Computed values

compound, space group, case, method, remark, result
Si substituting for Ni at the metastable form of the coincidence interface of Si-terminated NiSi2(111) with N-terminated TiN(111), -, "most stable configuration, interfacial area of 0.88 nm² per antisite, 7:12 surface-cell matching, rotated 10.9°, strains of -2.8% and -2.8% applied to TiN", DFT-r2SCAN, "an idealized interface, with no sites tried inside the TiN; the clean interface may be only metastable", shortest Si-N bond length at the antisite atom 1.88 angstrom; shortest Si-Ni bond length at the antisite atom 2.28 angstrom; nearest-neighbour Si-Si distance of the antisite atom 2.38 angstrom; Bader charge of the Si antisite 0.81 e; Voronoi atomic volume of the antisite Si atom 13.4 Å^3
transition state of the gas-phase oxygen transfer MoOCl4 + CO → MoCl4 + CO2, -, S = 0 pathway, ωB97X-D3(BJ), -, absolute frequency of the imaginary mode 589 cm⁻¹; internuclear distance R(Mo–C) of the additional bond between the two reactant fragments 2.01 angstrom; Mo-C MBO (additional reactant–reactant bond) 0.72; net charge of the first reactant fragment from Hirshfeld population analysis -0.06 e
wurtzite ZnO, P63mc, "vacancy of Zn next to interstitial H, in its lowest form at each charge", DD-r²SCAN, not checked against measurements, "charge-state -1 relaxation volume, Fermi level pinned to the valence band edge -0.8 Å^3; relaxation volume for q = -1, E_F at the CBM -3.3 Å^3; linear strain dependence of the formation energy under in-plane biaxial tension on (001), defect charge -1, Fermi level pinned at the valence band edge 19 meV/%; lowest slope of formation energy vs. tensile strain among defect orientations, uniaxial stress along [100], charge -1, Fermi level at the valence band maximum -2 meV/%; upper limit over orientations of the formation energy vs. tensile strain slope, uniaxial stress along [100], charge -1, Fermi energy at the valence band edge 9 meV/%"
a-InGaZnO4 at a low density of 5.24 g/cm³, -, "O atom (neighbours Ga at 1.88 Å (which has 4 O), Ga at 1.90 Å (4 O), Zn at 1.98 Å (4 O)), pristine, quenched model 2, 1 eV broadening, energies calibrated against the measured ZnO peak", r²SCAN with half a core hole, not checked against measurements; a learned potential made the glass, O K-edge absorption intensity at the top of peak 1 of 2 (as a cross section) 1.03 Mb; peak absorption cross section at the oxygen K edge (2nd peak out of 2) 1.11 Mb
Al dopant on the Hf site at the 180° (010) domain wall in orthorhombic Pca2_1 Hf0.5Zr0.5O2, -, "wall propagation with O ions staying in their original cation tetrahedra, tetragonal pattern conserved, in-register polar layers, layer-by-layer cation alternation along the c axis, defect in charge state -1 at (0, 0, 0) of the nonpolar parent phase's cell, 1 defect per 53 Å² of domain wall", PBEsol on r²SCAN+rVV10 geometries, not checked against measurements, "barrier to domain-wall motion in the defect-free reference, same wall area 0.127 eV"
elementary step cyclo[C(CHCH)CHCHCHCH]* + O* -> cyclo[C(CHC)CHCHCHCH]* + OH* on the Ru(10-11) surface, -, -, harmonic transition-state theory on optB88-vdW//rev-vdW-DF2, the same calculation in rev-vdW-DF2 missed its lab check on barriers, "log10 of the site-normalized forward rate constant in s⁻¹ at unit coverages, 200 °C -0.7; log10 of the site-normalized forward rate constant in s⁻¹ at unit coverages, 300 °C 1.8; log10 of the site-normalized forward rate constant in s⁻¹ at unit coverages, 400 °C 3.5; log10 k_b (s⁻¹ per site, unit coverages) at 300 °C 3.4"
an isolated pair of neutral Tc and Te atoms, -, "lowest electronic state found, relative to the separate atoms", scalar-relativistic Hartree-Fock, not checked against measurements, interaction energy at a separation of 1.4 Å 54.73 eV; interaction energy at a separation of 1.5 Å 36.94 eV; interaction energy at a separation of 1.6 Å 24.36 eV; interaction energy at a separation of 1.8 Å 10.01 eV; interaction energy at a separation of 2 Å 3.303 eV; interaction energy at a separation of 2.2 Å 0.351 eV
amorphous La2Si2O7, -, "reaction La-O + HF → La-F + H-O of one molecule with one La-O bond, at one 2.51 Å bond picked as typical, with the attacked La bonded to 7 O, and the leaving O to 1 Si and 2 La at angles of 97° and 136° to the bond", PBE0-D3(BJ) on r²SCAN+rVV10 geometries, the same calculation in r2SCAN+rVV10 missed its lab check on reaction energies; a learned potential made the glass; other bonds change too; the search is unsure in glasses with a metal; the molecule falls apart with no barrier, "net reaction energy E_rxn (reference: molecule in vacuum and empty glass matrix, negative values favorable) -0.81 eV"